Q: What does r²SCAN+rVV10 give for trigonal HgAsO3 in P-31m, no. 162?
A: The E_form is -1.1 eV/atom.

Q: What does r2SCAN give for rhombohedral Sc4Fe2NiBe in R-3m, no. 166?
A: The cell volume per atom is 17 Å³/atom.

Q: What does r²SCAN+rVV10 give for triclinic Hg3As4O12I2 in P-1, no. 2?
A: The E_form is -1.1 eV/atom.

Task: estimate the HSE06 result for rhombohedral NiIn2Te4 in R-3m, no. 166.
Answer: theoretical lowest direct bandgap 1.26 eV

Q: What does r²SCAN+DMFT at 600 K with a fixed double counting, paramagnetic give for monoclinic V11Mn8Al5 in C2/m, no. 12 (double counting: fixed, bands: r2scan, kelvin: 600)?
A: The paramagnetic DMFT band gap is 0.0 eV, the DFT+DMFT mass enhancement factor is 1.43, the Sommerfeld parameter γ per f.u. in dynamical mean-field theory (DMFT) is 87.4 mJ/(mol K²), the largest persistent on-site moment along one axis in the paramagnetic DMFT solution is 0.49 Bohr magnetons and the largest equal-time local moment ⟨m_z²⟩^(1/2) from dynamical mean-field theory (DMFT) is 1.97 Bohr magnetons.

Task: estimate the the learned potential PET-OMATPES, at its own relaxed structure and not DFT's result for monoclinic Nb3Co11Si3 in P21/m, no. 11.
Answer: volume V after geometry optimisation with a machine-learned force field 12.22 Å³/atom, MLIP formation energy (MLIP-relaxed structures) -0.272 eV/atom and MLIP energy above competing phases (MLIP-relaxed structures) 86 meV per atom

Q: What does r2SCAN give for the (131) surface of Cs3AgI2 in Cmcm?
A: The surface energy per unit area is 0.1 J m⁻².

Task: estimate the r²SCAN+rVV10 result for rhombohedral Pt2Se in R-3m, no. 166.
Answer: magnetization M 0.0 Bohr magnetons per atom